{"formula": "NbRuPd", "sg": "P6₃/mmc", "xc": "LDA", "near-Fermi-level density of states (DOS, window half-width ≈ 0.2 eV) [states/eV per atom]": 0.696}
{"formula": "Y₃ScO", "sg": "Pm3̄m", "xc": "optB86b-vdW", "near-Fermi-level density of states (DOS, window half-width ≈ 0.2 eV) [states/eV per atom]": 1.196}
{"formula": "V₂AuCu", "sg": "P4mm", "xc": "MS2", "near-Fermi-level density of states (DOS, window half-width ≈ 0.2 eV) [states/eV per atom]": 1.153, "Fermi-surface average of v_F [10⁵ m/s]": 2.408}
{"formula": "Ba₂SrRuO₆", "sg": "I4/m", "case": "ε_biax = -1.5% in the (001) plane, all other strains zero", "xc": "r2SCAN+D3(BJ)", "remark": "not the ground state", "near-Fermi-level density of states (DOS, window half-width ≈ 0.2 eV) [states/eV per atom]": 0.428, "degree of spin polarisation around E_F [%]": 99.99, "highest spin moment of any atom [μ_B]": 1.183}
{"formula": "LaHg₃Al", "sg": "I4mm", "xc": "v2-sregTM", "near-Fermi-level density of states (DOS, window half-width ≈ 0.2 eV) [states/eV per atom]": 0.420}
{"formula": "TaAu", "sg": "Cmme", "case": "under 20 GPa pressure", "xc": "WC", "near-Fermi-level density of states (DOS, window half-width ≈ 0.2 eV) [states/eV per atom]": 0.643, "Fermi-surface average of v_F [10⁵ m/s]": 5.183}
{"formula": "TiNiCo5", "sg": "P4/mmm", "xc": "r²SCAN", "remark": "doubtful", "near-Fermi-level density of states (DOS, window half-width ≈ 0.2 eV) [states/eV per atom]": 0.944, "degree of spin polarisation around E_F [%]": -78.59, "highest spin moment of any atom [μ_B]": 1.886}
{"formula": "FeB₂", "sg": "P6/mmm", "xc": "rev-vdW-DF2+SOC", "near-Fermi-level density of states (DOS, window half-width ≈ 0.2 eV) [states/eV per atom]": 0.663, "highest spin moment of any atom [μ_B]": 0.579, "maximum absolute local orbital moment [μ_B]": 0.016}
{"formula": "HfNb2Mo", "sg": "Immm", "xc": "r2SCAN+SOC", "near-Fermi-level density of states (DOS, window half-width ≈ 0.2 eV) [states/eV per atom]": 1.057, "Fermi-surface average of v_F [10⁵ m/s]": 4.225}
{"formula": "CuGeSiP₃", "sg": "Cm", "xc": "LDA", "near-Fermi-level density of states (DOS, window half-width ≈ 0.2 eV) [states/eV per atom]": 0.082}
{"formula": "Ni₂Fe₃", "sg": "Immm", "xc": "rev-vdW-DF2", "near-Fermi-level density of states (DOS, window half-width ≈ 0.2 eV) [states/eV per atom]": 0.925, "degree of spin polarisation around E_F [%]": -29.10, "highest spin moment of any atom [μ_B]": 2.464, "expt.": "Fe0.6Ni0.4 (alloy, Fm-3m): ordered moment 2.44 μB (polycrystal, for Fe, 298 K, disordered, neutron scattering)"}
{"formula": "Al₂P", "sg": "P3̄m1", "xc": "GGA-PBEsol", "near-Fermi-level density of states (DOS, window half-width ≈ 0.2 eV) [states/eV per atom]": 0.387}